r2SCAN gives ZnHfS3O12 (space group R3c, rhombohedral) a hole mass (in the ab plane) of 10 m_e and a hole mass (along c) of 5.6 m_e.
r2SCAN predicts that TaO5As (space group P4/n, tetragonal) has an electrons per atom (filled shells, O 2p) of 4.9 and a band centre from the valence band top (filled shells, O 2p) of -2.39 eV.